- titanium zinc gallium germanide (Ti3ZnGa3Ge2) (P-62m): r2SCAN density 6.685 g cm⁻³, average distance from each atom to its closest neighbor 2.534 Å, unit cell dimension a 6.690 Å, unit cell dimension c 3.610 Å, mean bond length between the Ti site and its 11 nearest neighbours 2.833 Å
- PtCu4 intermetallic (I4/m): r2SCAN density 12.10 g cm⁻³, average distance from each atom to its closest neighbor 2.535 Å, unit cell dimension a 5.764 Å, unit cell dimension c 3.711 Å, mean bond length between the Pt site and its 12 nearest neighbours 2.603 Å
- CuAuMnGeSe4 (I-4): r2SCAN density 6.175 g cm⁻³, average distance from each atom to its closest neighbor 2.443 Å, unit cell dimension a 5.779 Å, unit cell dimension c 11.34 Å, mean Cu–neighbor distance (4 nearest neighbors) 2.396 Å, mean Au–neighbor distance (4 nearest neighbors) 2.590 Å
- YZrSb (P4/nmm): r2SCAN density 6.549 g cm⁻³, average distance from each atom to its closest neighbor 3.080 Å, unit cell dimension a 4.311 Å, unit cell dimension c 8.237 Å, mean bond length between the Zr site and its 8 nearest neighbours 3.052 Å
- tungsten nitride (W3N2) (R-3m): r2SCAN density 16.97 g cm⁻³, average distance from each atom to its closest neighbor 2.171 Å, unit cell dimension a 2.791 Å, unit cell dimension c 25.23 Å, mean first-shell distance ⟨R⟩ for the W site 2.188 Å
- VW intermetallic (Pm-3m), SL with (m, n) = (1, 1): r2SCAN density 13.52 g cm⁻³, average distance from each atom to its closest neighbor 2.655 Å, unit cell dimension a 3.066 Å, mean W–neighbor distance (8 nearest neighbors) 2.655 Å, mean V–neighbor distance (8 nearest neighbors) 2.655 Å
- AgCuGa intermetallic (Cc): PBEsol density 9.261 g cm⁻³, average distance from each atom to its closest neighbor 2.625 Å, unit cell dimension a 8.106 Å, b 4.811 Å, unit cell dimension c 5.304 Å, angle between the a and c axes of the conventional cell 123.3 degrees
- TaMo intermetallic (Cmme): r2SCAN density 13.74 g cm⁻³, average distance from each atom to its closest neighbor 2.712 Å, unit cell dimension a 3.214 Å, b 4.635 Å, unit cell dimension c 8.985 Å, mean bond length between the Mo site and its 14 nearest neighbours 2.950 Å
- lithium strontium lead arsenide (Li2SrPbAs2) (P-3m1): HSE06 density 5.582 g cm⁻³, average distance from each atom to its closest neighbor 2.800 Å, unit cell dimension a 4.508 Å, unit cell dimension c 7.752 Å, mean bond length between the As site and its 10 nearest neighbours 3.079 Å
- ZrTa2Hf3 intermetallic (P4/mmm): r2SCAN density 13.11 g cm⁻³, average distance from each atom to its closest neighbor 2.973 Å, unit cell dimension a 3.427 Å, unit cell dimension c 10.66 Å, mean first-shell distance ⟨R⟩ for the Hf site 3.166 Å
- Hf3TaS6TeSe (Cm): r2SCAN+D3(BJ) density 6.677 g cm⁻³, average distance from each atom to its closest neighbor 2.532 Å, unit cell dimension a 12.31 Å, b 7.204 Å, unit cell dimension c 6.256 Å, angle between the a and c axes of the conventional cell 90.31 degrees
- lithium thallium sulfide (LiTlS) (P4/nmm): r2SCAN+rVV10 density 6.304 g cm⁻³, average distance from each atom to its closest neighbor 2.656 Å, unit cell dimension a 3.922 Å, unit cell dimension c 8.334 Å, mean bond length between the Li site and its 8 nearest neighbours 2.598 Å